compound & system & method & remark & distance from Ru to its nearest atom [Å] \\
\hline
an extra Ru atom in amorphous Sc2O3 & charge +2, mean over cells' lowest sites & DFT (r2SCAN) & this method missed its lab check; a learned potential made the glass & 2.01 \\